According to r²SCAN with independent particles and HSE06's gap, PdSe6Br2 (#2) has a maximum theoretical power conversion efficiency (PCE) of a solar absorber layer 50 nm thick of 12.3 %.